Calculated properties

| compound | system | theory | remark | W 4f7/2 binding energy (referenced to the Fermi level, calibrated to one measured line) [eV] | W 4f7/2 core-level shift with respect to the substrate line [eV] | initial-state component of the W 4f7/2 binding energy shift with respect to the substrate line [eV] | final-state contribution to the W 4f7/2 core-level shift relative to the substrate peak [eV] |
|---|---|---|---|---|---|---|---|
| clean W(110) surface | surface W atom (bonded to 10 W, and to Mo and Cl of the adsorbate; 0.1 Å below the adsorbate-free surface's top heavy atom) beside the adsorbed product of the step MoO2Cl2 → MoOCl2* + O*, coverage 0.88 per nm² | r2SCAN ΔSCF on r2SCAN+rVV10 geometries | its lab check passed, but had no case like this; the product may have lower forms | 31.12 | -0.27 | -0.23 | -0.04 |